We ran DFT-r2SCAN on tetragonal titanium dinitride (TiN₂) [I4/mmm, tetragonal] and found that its shear modulus G is 83 GPa and its modulus of elasticity in tension is 212 GPa.